DFT results

reaction Al(N(CH3)2)2* → Al(N(CH3)2)* + N(CH3)2* on Al/Rh-terminated RhAl(110) precovered with 11.9 Al per nm², 1.01 nm² cell by harmonic transition-state theory on r2SCAN+rVV10//rev-vdW-DF2 (remark: the same calculation in rev-vdW-DF2 missed its lab check on clean surfaces' barriers) → log10(kf/s⁻¹) at 200 °C 4.0, log10(kf/s⁻¹) at 300 °C 5.6, log10(kf/s⁻¹) at 400 °C 6.6, base-10 logarithm of the per-site reverse rate constant in s⁻¹ at 300 °C and unit coverages 2.4
Si(100)-2×1 fully covered by F-Si-Si-F dimers, one impact of a neutral 25 eV Xe atom, incident along the normal, aimed at a point 0.1 Å from the highest Si atom, on a line that passes 0.59 Å from F 1.5 Å above the top and 0.10 Å from Si at the top, slab at 0 K, depths below the host's highest atom, negative above it by r2SCAN molecular dynamics (remark: one trajectory, not a mean) → potential energy change at 60.7 fs 3.90 eV, potential energy change at 76.7 fs 6.99 eV, potential energy change at 131.9 fs 16.09 eV, potential energy change at 257.3 fs 16.02 eV, potential energy change at 374.3 fs 14.50 eV, potential energy change at 440.3 fs 12.52 eV
GaAs (space group F-43m), interstitial O at the Ga core of the 90° Shockley partial, Burgers vector 1/6⟨112⟩, line along ⟨110⟩, glide plane (111), core structure: glide set, with the double-period reconstruction, one defect per 16.0 Å of line by HSE06 on r2SCAN geometries (remark: not checked against measurements; includes the potential of a charged line, which depends on the cell) → charge transition level ε(+2/0) at the dislocation core, relative to the bulk VBM 0.77 eV
amorphous Ga-Zn-O with Ga:Zn = 1:1, Zn atom (bonded to 3 O and 1 H; to 4 O without the defect; 1.84 Å from the defect) at an O vacancy holding one H (charge +1; as H on metal; the missing O was bonded to 2 Ga and 1 Zn; nearest metals Ga at 1.8 Å, Zn at 2.0 Å, Ga at 3.1 Å, Ga at 3.5 Å and Zn at 3.6 Å) by r2SCAN meta-GGA (remark: such values missed their lab check; a learned potential made the glass) → nuclear quadrupole coupling constant C_Q of ⁶⁷Zn 22.6 MHz, ηQ 0.48
β-gallium(III) oxide (space group C2/m), (N_O + Hᵢ) complex, on the O site with 3 Ga neighbours at a mean 1.87 Å, net spin 1 μB at charge +1 and 0 μB at charge 0, in a metastable form at charge 0 by DD-r2SCAN + one-dimensional multiphonon theory with HSE06 coupling (remark: one charge is never the lowest (negative U); other routes probably dominate; such values missed their lab check badly, and real capture can be far faster) → direct multiphonon electron capture cross-section at 300 K, charge state +1 2e-18 cm²
bare amorphous HfO₂ plus 0.8 HF/nm², recoil ejection of HfF from the surface, kick along the outward normal to the group HfF as a whole, which has 5 Hf-O bonds to the surface and whose Hf lies 2.00 Å below the highest atom, 1.19 nm² cell at 0 K by r2SCAN+rVV10 on r2SCAN geometries (remark: not checked against measurements; a learned potential made the glass) → unrelaxed binding energy of HfF (cost of removal as a neutral unit, all atoms fixed) 19.62 eV
Ti adatom on Os(0001) by r2SCAN+rVV10 (remark: this method missed its lab check on barriers) → activation energy for adatom hopping along the easiest direction 0.440 eV
H-covered Rh(100) surface, 15.5 H atoms/nm² by rev-vdW-DF2 (remark: this method missed its lab check on pure metals) → mean adsorption energy of H per atom, gas-phase ½ H₂ reference, negative if exothermic -0.48 eV